Simulation summary

Task: estimate the MS-PBEl result for the (1 0 0) face of CaZn2Al2 intermetallic in I4/mmm, #139 (8.2 Å thin film) (remark: doubtful).
Answer: N(E) within ~0.2 eV of EF 0.430 states/eV per atom

Q: What does r2SCAN give for Pd(0001) surface in R-3m, #166 (20.4 Å thin film)?
A: The N(E) within ~0.2 eV of EF is 2.172 states/eV per atom.

Task: estimate the r2SCAN result for HgBiAs (mercury bismuth arsenide) in R3m, #160.
Answer: N(E) within ~0.2 eV of EF 0.285 states/eV per atom and average Fermi velocity 8.044 10⁵ m/s

Task: estimate the PBEsol result for a (110) film of Ru3Ir2NiAl2 (about 8 Å thick (on the ordered crystal's own axes), with Ti for the outermost Al).
Answer: N(E) within ~0.2 eV of EF 0.888 states/eV per atom